Formula & Space group & System & Theory & Result \\
\hline
La$_5$Y$_3$O$_{12}$ & Pm & Vac$_{O}$ center & r2SCAN, against HSE06's band edges & O vacancy donor level below the CBM 0.67 eV; deepest defect transition level, from the nearer of the VBM and CBM 1.72 eV \\
Hf$_3$SnO$_8$ & P2 & Vac$_{O}$ center & r2SCAN, against HSE06's band edges & O vacancy donor level below the CBM 2.74 eV; deepest defect transition level, from the nearer of the VBM and CBM 2.74 eV \\
LaTa$_3$O$_9$ & Pnma & Vac$_{O}$ center & r2SCAN, against HSE06's band edges & O vacancy donor level below the CBM 0.68 eV; deepest defect transition level, from the nearer of the VBM and CBM 0.68 eV \\
monoclinic LaTaO$_4$ & - & Vac$_{O}$ center & r2SCAN, against HSE06's band edges & O vacancy donor level below the CBM 0.71 eV; deepest defect transition level, from the nearer of the VBM and CBM 1.11 eV \\
MgHfO$_3$ & R$\bar{3}$ & Vac$_{O}$ center & r2SCAN, against HSE06's band edges & O vacancy donor level below the CBM 2.28 eV; E$_A$ − E$_V$ 5.90 eV; deepest defect transition level, from the nearer of the VBM and CBM 3.26 eV \\
Ba2HfZrO6 & Fm-3m & O vacancy & r2SCAN, against HSE06's band edges & O vacancy donor level below the CBM 0.68 eV; deepest defect transition level, from the nearer of the VBM and CBM 1.59 eV \\
Li$_{17}$In$_{21}$O$_{40}$ & Cm & Vac$_{O}$ center & r2SCAN, against HSE06's band edges & O vacancy donor level below the CBM 0.57 eV; deepest defect transition level, from the nearer of the VBM and CBM 0.57 eV \\
Li$_2$ZrO$_3$ & Fddd & Vac$_{O}$ center & r2SCAN, against HSE06's band edges & O vacancy donor level below the CBM 0.93 eV; E$_A$ − E$_V$ 5.41 eV; deepest defect transition level, from the nearer of the VBM and CBM 1.70 eV \\